DFT results

r²SCAN gives Li5Tl [F-43m] a formation energy of -0.10 eV/atom. r²SCAN gives NH4Sn2I5 [I222] a formation energy of -0.42 eV/atom. r2SCAN+U predicts that Na7Mn2Cl8F3 [No. 166] has a formation energy of -2.19 eV/atom. r2SCANh predicts that AgCuSiS3 [Cc] has a formation energy of -0.54 eV/atom. r²SCAN gives Fe5Be2P [No. 139] a formation energy of -0.06 eV/atom. GGA-PBE predicts that Sr3Si2As4 [No. 15] has a formation energy of -0.84 eV/atom. r2SCAN+rVV10 predicts that Rb2AuInI6 [No. 8] has a formation energy of -0.92 eV/atom. r2SCAN+U+rVV10 gives V2O3(OH) [P21] a formation energy of -2.21 eV/atom. r²SCAN gives ordered Cs0.75Rb0.25Sn [No. 11] a formation energy of -0.39 eV/atom. r2SCAN+rVV10 predicts that BeNi3S4 [P-4m2] has a formation energy of -0.60 eV/atom. r²SCAN gives BaRh2O4 [No. 12] (NSP calculation) a formation energy of -1.55 eV/atom. r²SCAN gives Rb2MgHfO4 [No. 13] a formation energy of -2.66 eV/atom. r²SCAN predicts that Fe2V2O7 [P-1] has a formation energy of -2.17 eV/atom. r2SCAN+U gives Nd2NiGaO6 [No. 2] a formation energy of -2.70 eV/atom. r²SCAN gives CsPdO2 [No. 63] a formation energy of -0.96 eV/atom. r²SCAN predicts that SrTa2O6 [No. 123] has a formation energy of -3.25 eV/atom.